First-principles data

Formula & System & Method & Remark & Result \\
\hline
Si(100)-(2×1) slab fully H-capped at the dimers, one H per dimer atom & etch step (*Si)2(*SiH)GeH + H(g) → (*Si)(*SiH)GeH2 + *Si• (H• breaking the Ge-Si back bond, from the Ge side; Ge in place of the reacting Si atom), simulation cell with a 1.18 nm² cross-section parallel to the surface & HSE06-D3(BJ)//r²SCAN+rVV10 with a CCSD(T) cluster correction & not checked against measurements & reaction energy (from the separated reactants to the product) -0.74 eV \\
aqueous-phase scission of the silicon–oxygen bond in Si(OH)$_2$F-OSi(OH)$_3$ (a molecular model for SiO$_2$) by the OH⁻ ion & no further explicit waters, etchant at 1 mol/L, associative path & DLPNO-CCSD(T)/CBS//B3LYP-D4 plus ωB97M-V/SMD solvation & this method missed its lab check; with so few waters the separated reactants lie too high, so the etchant seems too reactive & Gibbs energy of the reactant complex relative to the separated reactants (25 °C) -76.7 kJ/mol; Gibbs energy of the first transition state relative to the separated reactants (Si-O forms and H transfer, 25 °C) -39.8 kJ/mol; Gibbs energy of the intermediate relative to the separated reactants (adduct, 25 °C) -82.5 kJ/mol; Gibbs energy of the second transition state relative to the separated reactants (Si-O breaks, 25 °C) -44.6 kJ/mol; Gibbs energy of the product complex relative to the separated reactants (25 °C) -59.2 kJ/mol \\
reaction Rh(acac)3* + H* → Rh(acac)2* + Hacac* on Rh(111) precovered with 7.6 H per nm² & 1.57 nm² cell, Hacac: acetylacetone (enol), acac: acetylacetonate & RPBE//rev-vdW-DF2 & the barrier may be too high, as the path starts above the reactants' lowest state; DFT didn't follow the whole path & activation barrier from the separately adsorbed reactants 1.69 eV \\
polar Pca2₁ orthorhombic HfO$_2$ & (111) film, ε$_{biax}$ = +1%, homogeneous ferroelectric switching with a tetragonal intermediate structure & r²SCAN+rVV10 & not checked against measurements & switching barrier 80.7 meV per formula unit; spontaneous polarization (half the charge switched along c) 51.6 μC/cm²; spontaneous polarization (normal to the film) 29.7 μC/cm² \\